Simulation summary

formula, symmetry, system, method, remark, result
Ge2N2O, Cm, "As incorporated on the Ge sublattice, substitution level 1/12", r²SCAN+D3(BJ)-ATM, -, net spin magnetic moment per cell 1 μ_B; largest on-site spin moment 0.236 μ_B
Cs2InCrI3Cl3, Fmm2, -, TPSS, doubtful: it includes the strain energy of another functional's geometry, ΔHf -1.23 eV atom⁻¹
MoTa3, P4/nmm, "(100) surface, film thickness 9.7 Å", HSE12s, -, vacuum work function 3.79 eV
CoSrGe2, R-3m, "(11-20) surface, film thickness 4.0 Å", PET-OMat-S (machine-learned potential), -, specific surface energy 0.84 J/m^2
Sr3BaO8, Immm, -, PBEsol, -, V/N 14.3 Å³ per atom
MnTl2Cl2Br4, I4/mmm, "neutral Cl antisite on the Mn site, supercell of 36 atoms", HSE06, doubtful: the cell's symmetry or starting geometry may have kept it from a lower structure, theoretical occupied-unoccupied gap 0.000 eV
Cu3Au-type SnPt3, -, "(311) surface, film thickness 6.0 Å", r2SCAN, -, mean density of states in a window of roughly ±0.2 eV centred on EF 0.634 states/eV per atom
MgTe, -, "thin film exposing the (010) face, thickness ~14 Å, S replacing the outermost Te atoms", HSE06, -, "theoretical direct gap Eg,dir 2.679 eV"
Al2Co3Mo3, R32, -, EAM (force field), without LO-TO splitting, ω_max(Γ) 311 1/cm
Cd3HgS4, Pm, "Mn substituting for Cd (site 2 of 3), 1 in 12", LDA, -, net spin magnetic moment per cell 5 μ_B; largest on-site spin moment 4.611 μ_B
Al3V2, C2/m, "neutral Al vacancy defect (12-fold site), vanadium-rich, 30 atoms/cell", PBEsol, -, E_f 1.98 eV
Co3Ru3Ta2, Pmm2, "Ga incorporated on the Co sublattice (site 1 of 2), substitution level 1/12", r2SCAN, -, mean density of states in a window of roughly ±0.4 eV centred on EF 0.988 states/eV per atom
TiW2HfO8, Imm2, "(100) surface, film thickness 10.1 Å", r2SCAN, -, average nearest-neighbor distance 1.928 angstrom; vertical distance between the film's topmost and bottommost nuclei 9.401 angstrom; minimum distance between any two atoms 1.796 angstrom
AuNa2Rb3Sb2, R-3m, "(11-20) surface, film thickness 11.5 Å", r2SCAN, -, "theoretical direct gap Eg,dir 0.887 eV"
VMoS3Se, P1, -, r2SCAN, -, mean density of states in a window of roughly ±0.4 eV centred on EF 0.506 states/eV per atom
Sr5As3H, P63/mcm, "P incorporated on the As sublattice, substitution level 1/12", LDA, doubtful: it includes the strain energy of another functional's geometry, substitution energy E_sub 0.22 eV